Computed values

DFT (r2SCAN) predicts that β-Ga2O3 (space group C2/m) doped with 3.2×10²¹ cm⁻³ Mo (8.33% substitution on the Ga sublattice) (r2SCAN cell dimensions of the dopant-free crystal, periodic neutral dopants on 6-coordinate sites with O ligands, spin-orbit effects excluded) (remark: not checked against measurements) has a calculated mean energy of the majority-spin Mo d level in the gap (above the valence band edge) of 2.61 eV, a calculated bottom of the majority-spin Mo d level in the gap (above the valence band edge) of 2.23 eV, a calculated top of the majority-spin Mo d level in the gap (above the valence band edge) of 2.84 eV, a filling of the majority-spin Mo d level in the gap of 100 % and a share on Mo of the majority-spin Mo d level in the gap of 80 %.